DFT results

- N on O's site in amorphous In-Ga-Zn oxide (In:Ga:Zn = 1:1:2), at an O site originally bonded to Zn at 1.93 Å, Zn at 2.01 Å, In at 2.08 Å, Zn at 2.11 Å, Fermi level at the conduction band minimum, against ½N2 and ½O2: HSE06 (remark: a learned potential made the glass; not checked against measurements, and a related check on crystals missed; a single hole may be bound too weakly; one site in one model) energy required to form the defect in charge state 0 4.68 eV
- amorphous HfO2 surface with an OH density of 6.7 nm⁻², reaction [C4H9S]* + MoCl5 → Cl* + [C4H9S]MoCl4 at a full inhibitor layer of butanethiol (bound by BuSH + OH* → C4H9S* + H2O; 3.3 per nm²), 1.19 nm² periodic slab model: r2SCAN+rVV10 (remark: not checked against measurements; in the adsorbed product the ligand only bridges to the surface; one patch of a glass that a learned potential made) ΔE, separated reactants → adsorbed products -1.74 eV
- pristine NiAl(110), Si atom (in Cl2HSi; bonded to H and 2 Cl, and to Ni of the surface) of reacted SiHCl3 (split into Cl2HSi (on Ni) and Cl (on Al and Ni)), 1.08 nm⁻² coverage: r2SCAN+rVV10 (remark: other products may be lower) length of the Si–H bond 1.48 angstrom, smallest bonded Si–Cl distance 2.13 angstrom, largest bond length d(Si–Cl) 2.17 angstrom, adsorbate–surface Si–Ni bond length 2.18 angstrom, z coordinate relative to the highest non-hydrogen atom of the slab without adsorbate 2.1 angstrom
- LaAlGe (I41md), r2SCAN structure: r2SCAN+SOC Fermi velocity averaged over the Fermi surface 4.48 ×10⁵ m/s
- a-Ga2O3, O atom (bonded to 2 Ga; to 3 Ga without the defect; 3.30 Å from the defect) at interstitial H (charge -1; as a hydroxyl; nearest metals Ga at 2.2 Å, Ga at 2.7 Å, Ga at 3.0 Å, Ga at 3.2 Å and Ga at 3.3 Å): LAK on r2SCAN geometries (remark: such values missed their lab check; a learned potential made the glass; metals trap two of the electrons, and in HSE06 such forms are almost never as stable as charge +1; includes a lasting rearrangement of the glass) ¹⁷O quadrupolar coupling constant C_Q 6.10 MHz
- gas-phase ion-pair formation e⁻ + As(OEt)3 → As(OEt)2⁺ + OEt⁻ + e⁻: B2GP-PLYP-D3(BJ)//ωB97X-D3(BJ) (remark: not checked against measurements) thermochemical onset at 0 K 8.39 eV
- the reactant complex of the gas-phase reaction Ru(C6H6) + Si(OH)4 → RuH(OSi(OH)3)(C6H6), triplet; second reactant: a molecular model of a silanol, in a model with no Si-H; surface modeled: silica: ωB97X-D3(BJ) hydrogen–oxygen distance for the bond that the reaction cleaves 0.96 angstrom, Mayer bond order of the reaction's scissile H–O bond 0.93, Ru–H separation for the bond created by the reaction 2.80 angstrom, Mayer bond index of the Ru-H bond that the reaction creates 0.00, Ru–O separation for the bond created by the reaction 2.28 angstrom, Mayer bond index of the Ru-O bond that the reaction creates 0.21
- the reaction Ti(NH)I3* → TiNI3* + H* on N/Ti-terminated TiN(100): harmonic transition-state theory on optB88-vdW//rev-vdW-DF2 (remark: the same calculation in rev-vdW-DF2 missed its lab check on barriers) log10 of the rate constant of the forward reaction in s⁻¹ at 200 °C -3.4, log10 of the rate constant of the forward reaction in s⁻¹ at 300 °C -0.6, log10 of the rate constant of the forward reaction in s⁻¹ at 400 °C 1.4, base-10 logarithm of the per-site reverse rate constant in s⁻¹ at 300 °C and unit coverages 6.5
- Zr-doped zinc-blende GaN (6.25% of cation sites) with 2.08% compensating cation vacancies, zero pressure, one Ga44Zr3N48 SQS: r2SCAN+rVV10 (remark: the same calculation in HSE06 missed its lab check) calculated band gap (counting any defect levels) 1.5 eV
- second transition state in the aqueous cleavage of the Si-O bond of Si(OSiH3)2(CH3)-OSiH3 (a cluster model of a low-k organosilicate) by HF with HCl, 3 further explicit waters, etchant at 1 mol/L, its parts already together, associative path; at this point: Si-O breaks: B3LYP-D4/C-PCM silicon–oxygen separation along the bond to the leaving group 2.264 angstrom, imaginary frequency (absolute value) 68 cm^-1
- aqueous conversion of [Fe(C3H7NO2)(OH)(H2O)4]²⁺ (octahedral, sextet, ligand bound by 1 carboxyl O, protonated at amine N) to [Fe(C3H7NO2)(OH)(H2O)3]²⁺ (octahedral, sextet, ligand bound by 2 carboxyl O, protonated at amine N), balanced by liquid water; ligand, in any protonation state: β-alaninate: ωB97M-V/SMD//B3LYP-D4 with 12 explicit outer waters and a learned potential's vibrations (remark: not checked against measurements; unsure by about 10 kJ/mol) standard Gibbs energy change at 25 °C 17.0 kJ/mol
- H loss from adsorbed CH3NCH2 to give CH2NCH2* and H* on β-Mo2N(001) with Mo/N termination: optB88-vdW//rev-vdW-DF2 (remark: not checked against measurements; the program warned about an electronic state) reaction energy at infinite separation of the adsorbed species -0.07 eV
- amorphous InGaZnO_x (In/Ga/Zn molar ratio 1/3/6), Zn atom (bonded to 4 O; 3.32 Å from the defect) at interstitial H (charge -1; as a hydroxyl; nearest metals Zn at 2.4 Å, Zn at 2.4 Å, In at 2.6 Å, Zn at 2.7 Å and Zn at 2.7 Å): HSE06 on r2SCAN geometries (remark: such values missed their lab check; a learned potential made the glass; metals trap two of the electrons, and in HSE06 such forms are almost never as stable as charge +1) C_Q(⁶⁷Zn) -18.0 MHz
- CoCl2* on Co/Si-terminated CoSi(100): detailed balance with unit sticking on RPBE//rev-vdW-DF2 (remark: the same calculation in rev-vdW-DF2 missed its lab check on binding energies) log10 of the rate constant for desorption in s⁻¹ at 200 °C -9.1, log10 of the rate constant for desorption in s⁻¹ at 300 °C -4.4, log10 of the rate constant for desorption in s⁻¹ at 400 °C -1.1
- α-quartz SiO2 (P3221), P_O, charge 0, spin 1/2, about C1 symmetry, nucleus: Si with 3 O at 1.61 to 1.62 Å and 1 P at 2.17 Å, 2.17 Å from the atom with the most spin, mean of 2 alike: r2SCAN on HSE06 geometries Voronoi spin population of the atom 0.018 electrons
- amorphous InGaZnO_x (In/Ga/Zn molar ratio 2/2/1), O atom (bonded to 1 In and 2 Ga at 1.84 to 2.19 Å), defect-free, melt-quenched sample 5: LAK on r2SCAN geometries (remark: such values missed their lab check; a learned potential made the glass) ¹⁷O quadrupolar coupling constant C_Q 4.98 MHz
- InGaZnO4 (P2/m), Al on Ga's site next to a vacancy of O, Ga and Zn ordered in rows, charge +2, C1 symmetry, local vibrational mode: the 2nd highest of 4: HSE06 at r2SCAN's lattice (remark: its lab check passed, but had no case like this; the structure may be metastable in r2SCAN) mode frequency (harmonic) 778 cm^-1
- diamond-cubic Ge (Fd-3m), Pt_Ge, spin-polarized, total moment 1 μB at charge state -1 and 0 μB at charge state -2: r2SCAN + one-dimensional multiphonon theory with HSE06 coupling (remark: the spin is unsure; one charge would lose its carrier to a band; such values missed their lab check badly, and real capture can be far faster) electron capture cross section by direct multiphonon emission at 300 K for the defect in charge state -1 8.7e-20 cm²
- Si at the Σ3 (110) twist grain boundary in bcc Mo, substituting for Mo, 4.75 solute atoms per nm²: r2SCAN + Landauer transport (remark: this method missed its lab check on pure metals' clean boundaries; may not be converged) solute-induced increase in specific grain boundary resistance 0.297 fΩ m², specific resistance 1.06 fΩ m², mean electron reflectivity 55.0 %, Landauer–Büttiker conductance per unit area 0.5205 ×10¹⁵ S/m²
- monolayer BN on a polar monolayer of CuInP2Se6, √7×√7 on 1×1 cells, rotated by 19°, the polar layer strained to fit, the polar layer's dipole away from BN, which lies on its side without the Cu: HSE06 on r2SCAN+rVV10 geometries (remark: not checked against measurements) calculated band gap 1.8 eV
- process HF + Si(OH)(GeH3)3 → SiF(OH)(GeH3)2 + GeH4 in the aqueous phase, 1 M undissociated species in pure water, implicit solvent only: DLPNO-CCSD(T)/CBS//B3LYP-D4 plus ωB97M-V/SMD solvation (remark: checked against only a few measurements; the continuum hydrates HF too weakly) ΔG_rxn at 25 °C -113.2 kJ/mol
- CH3C(a) → CH3(a) + C(a) on a tetragonal MoSi2(112) slab terminated by Si: optB88-vdW//rev-vdW-DF2 (remark: the same calculation in rev-vdW-DF2 missed its lab check) Ea from the adsorbed reactant 2.39 eV
- rutile-structured TiO2 with Ti-site co-substitution of 1 Ga and 1 P per 8-f.u. supercell, stress-free P1 phase, most stable arrangement tested, ideal rutile frame with a ≤ b, single-domain state at fixed strain and 0 K: LDA (remark: the same calculation in r2SCAN+rVV10 missed its lab check; functionals give different space groups; the cell is polar, so this may be a frozen ferroelectric's response; undoped rutile TiO2 comes out much too soft) average total (electronic + ionic) dielectric constant 77.0, a-axis static dielectric constant 78.8, static εr along b 81.7, static dielectric constant along c 70.4
- aluminum- and tantalum-doped TiO2 anatase (4 Al and 4 Ta in place of titanium in 8 formula units), lowest-energy configuration found, relaxed to zero stress, space group P2/c, parent anatase axes with a ≤ b: LDA (remark: the same calculation in PBEsol on the r2SCAN+rVV10 structure missed its lab check) optical relative permittivity parallel to a 4.05, clamped-ion permittivity along the b axis 4.05, electronic (ion-clamped) permittivity along c 4.18
- AlMe3 adsorbed on Si(111) with one H on each top Si atom, intact molecule, surface coverage 0.87 nm^-2: HSE06-D3//r2SCAN+rVV10 (remark: not checked against measurements; counts from the monomer, though the vapour can be largely dimers) binding energy to the surface (negative if bound) -0.55 eV
- β-Si3N4 (P63/m), vanadium (V, which isn't a vacancy) on Si's site: HSE06 (remark: less sure for a partly filled d or f shell; the host's gap may be too narrow; this method missed its lab check) donor level (1+/0) above Ev 1.14 eV, donor ionization energy (1+/0) 4.63 eV, acceptor ionization energy (0/1−) 2.70 eV, acceptor level (0/1−) below Ec 3.07 eV, double acceptor level (1−/2−) above Ev 5.09 eV, double acceptor level (1−/2−) below Ec 0.68 eV
- gas-phase reaction Li(OEt) → Li + OEt: r2SCAN-D4//PBE0-D3(BJ) (remark: not checked against measurements) bond dissociation enthalpy, ΔH_298 347.8 kJ/mol
- asymmetric 60° grain boundary (3 1 -12)/(0 0 1) in D023 Al3Zr: LAK + Landauer transport (remark: the same calculation in r2SCAN missed its lab check on pure metals' clean boundaries) specific resistance 3.68 fΩ m², electron reflection coefficient R (mean), (3 1 -12) side incidence 60.9 %, electron reflection coefficient R (mean), (0 0 1) side incidence 49.8 %, Landauer–Büttiker conductance per unit area 0.1504 ×10¹⁵ S/m²
- bare Pt(111), one impact of a neutral 4 eV Xe atom, incident at 45° from the normal, on a line that passes 0.92 Å from Pt at the top and 1.05 Å from Pt at the top, slab at 0 K, depths below the host's highest atom, negative above it: r2SCAN molecular dynamics (remark: one trajectory, not a mean) Ek(slab) after 1.3 fs 0.00 eV, Ek(slab) after 27.2 fs 0.00 eV, Ek(slab) after 53.7 fs 0.00 eV, Ek(slab) after 80.2 fs 0.00 eV, Ek(slab) after 107.2 fs 0.01 eV, Ek(slab) after 136.1 fs 0.10 eV
- cubic copper oxide Cu2O (Pn-3m), Co_i: HSE06 (remark: a lower state may be missing; spin-orbit coupling matters here, and is left out; a less sure level; may be too deep; less sure for a partly filled d or f shell; this method missed its lab check) donor level (1+/0) above Ev 1.84 eV, donor ionization energy (1+/0) 0.19 eV
- Cu(111) (clean surface), RuO4 adsorbed on a full inhibitor layer of hexanethiol (bound by HexSH → C6H13S* + ½ H2; 6.1 per nm²), surface cell area 1.48 nm², p = 10 Pa: transition-state theory on r2SCAN+rVV10 (remark: not checked against measurements; the adsorbed precursor has a lower state, perhaps behind a barrier; with estimated vibrations) log10 θeq of the intact molecule at 250 °C, neglecting reactions -4.5
- an isolated pair of neutral Fe and Hf atoms, lowest electronic state found, classical scattering by the repulsive part of the potential, by centre-of-mass energy: scalar-relativistic CCSD(T) (remark: not checked against measurements; less sure, as one determinant describes the pair poorly) diffusion cross section at 100 eV 3.77 Å², diffusion cross section at 300 eV 2.53 Å²